Simulation summary

crystal	symmetry	case	functional	remark	result
Ca1 Ir1 Sn3	I4mm	-	PET-OMAD-S (machine-learned potential)	-	formation energy per atom -0.42 eV/atom
Ga5 Rh1 Zr3	P31m	point defect V_{Zr}⁰, 27-atom host supercell	r2SCAN+SOC	-	density of electronic states g(E) within roughly 0.4 eV on either side of the Fermi level 0.326 states/eV per atom
Co1 Si1 Ta4	I422	point defect V_{Ta}⁰, 24-atom host supercell	r2SCAN+SOC	-	density of electronic states g(E) within roughly 0.4 eV on either side of the Fermi level 0.799 states/eV per atom
YAP (yttrium orthoaluminate)	-	point defect B_{Al}, 1 out of 8	DFT (LDA)	-	computed widest band gap in the vicinity of the Fermi level 5.092 eV; computed gap between the highest occupied and lowest unoccupied levels 5.092 eV
Fe2 La1 N1 P1	Cmcm	-	DFT-HSE06	-	density of electronic states g(E) within roughly 0.4 eV on either side of the Fermi level 0.367 states/eV per atom
Ir2 Pd1 Zn4	I4/mmm	-	DFT-HSE06	-	density of electronic states g(E) within roughly 0.4 eV on either side of the Fermi level 0.160 states/eV per atom
Ca2NI	P63/mmc	Sr substituting for Ca, 1 in 16	DFT-PBEsol	-	substitution energy 0.29 eV
Co1 Ga2 Zr1	Cmcm	point defect Nᵢ⁰, 32-atom host supercell	DFT-PBEsol	-	density of electronic states g(E) within roughly 0.4 eV on either side of the Fermi level 0.535 states/eV per atom
MoSi2-type Au₂Al	-	point defect Cr_{Al}, 1 out of 9	MGGAC	-	density of electronic states g(E) within roughly 0.4 eV on either side of the Fermi level 0.267 states/eV per atom; spin polarisation of the electronic states near the Fermi level 11.03 %; total magnetization of the cell 3.577 μB; highest spin moment of any atom 3.726 μB
Cd2 K2 S1 Se1 Te1	Cm	-	DFT-PBEsol	doubtful	εs 13.4
GdPdSb	-	(10-10) film, about 8 Å thick, with Ni for the outermost Pd	DFT-HSE06	-	ionization energy 4.65 eV
Ag1 As5 Ba8	I-4	point defect Ge_{As} (site 1 of 2), 20% Ge-doped	DFT-HSE06	-	computed widest band gap in the vicinity of the Fermi level 0.547 eV; computed gap between the highest occupied and lowest unoccupied levels 0.000 eV; total magnetization of the cell 1 μB